Computed values

## Li₂SnGeF₆ in R3m, no. 160
r2SCAN results
magnetization M: 0.00 μB per atom

## NaLi₂H₃ in Immm, no. 71
r2SCAN results
magnetization M: 0.00 μB per atom

## pyrite CuTe₂
r2SCAN results
magnetization M: 0.00 μB per atom

## SnBrF in Pmn2₁, no. 31
r2SCAN+rVV10 results
magnetization M: 0.00 μB per atom